Simulation summary

| Compound | Space group | Method | Mass per unit volume [g cm⁻³] | avg. NN distance rNN [Å] | a-axis lattice constant [Å] |
|---|---|---|---|---|---|
| Cs₂NaCoF₆ | Fm3̄m, No. 225 | GGA-PBEsol | 4.751 | 2.209 | 8.642 |